Computed values

hydroxylated α-cristobalite SiO2(101) with 4.9 single silanols per nm², reaction O-TaCl4* + AlHMe2 → O-TaHCl3* + AlMe2Cl (ligand swap with a co-reactant; following O-H* + TaCl5 → O-TaCl4* + HCl; the grafted Ta is bonded to one O and one OH of the surface), lateral cell area of 1.63 nm²
functional: r2SCAN+rVV10
remark: not checked against measurements; the saddle may be that of another motion
surface reaction barrier from the adsorbed reactant, E_act: 0.59 eV
energy of the transition state above the separated reactants: -0.80 eV
ΔE‡_rev (adsorbed products): 0.84 eV
overall barrier height, largest energy difference between any state and a later, higher one, counting desorption: 1.28 eV

InN(10-10) clean surface, reaction N2H4(g) → NH2* + NH2* (dissociative adsorption; NH2 goes to the N atom and NH2 to the In atom) at two bonded surface atoms (bare In and bare N), lateral cell area of 1.61 nm²
functional: HSE06-D3(BJ)//r2SCAN+rVV10
remark: r2SCAN+rVV10 missed its lab check on barriers; a higher saddle may lie on the way
surface reaction barrier from the adsorbed reactant, E_act: 3.71 eV
energy of the transition state above the separated reactants: 1.89 eV
energy barrier of the reverse step: 3.94 eV